DFT results

crystal & space group & case & method & εzz (z normal to the (0001) plane) [%] \\
\hline
Ba3B2Ti3O12 & P-62m & +1.6% biaxial strain in the (0001) plane & DFT-r2SCAN & -1.242 \\
GaPbIO6 & P312 & -0.5% (0001) biaxial strain & DFT-r2SCAN & 0.512 \\
CrHfAs2 & P-3m1 & -2% biaxial strain in the (0001) plane & DFT-r2SCAN & 1.619 \\
Cd4Hg2STe5 & P3m1 & +1% (0001) biaxial strain & DFT-r2SCAN & -0.903 \\
NaScBi2O6 & R3 & +3% (0001) biaxial strain & DFT-r2SCAN & -3.019 \\
Hg4Zn2S3Se3 & P3m1 & -0.75% (0001) biaxial strain & DFT-r2SCAN & 0.591 \\
In5PSb4 & R3m & -3% (0001) biaxial strain & DFT-r2SCAN & 1.822 \\
MgCdZn3S5 & R3m & -2% (0001) biaxial strain & DFT-r2SCAN & 1.369 \\
NiAs-type AlAs & P63/mmc & -2.4% biaxial strain in the (0001) plane & DFT-r2SCAN & 1.875 \\
Ga2NAs & P3m1 & +1% biaxial strain in the (0001) plane & DFT-r2SCAN & -0.457 \\
Na2TiTeO6 & R3 & -0.8% (0001) biaxial strain & DFT-HSE06 & 0.459 \\
LuCuSi & P63mc & +2% biaxial strain in the (0001) plane & DFT-r2SCAN & -2.585 \\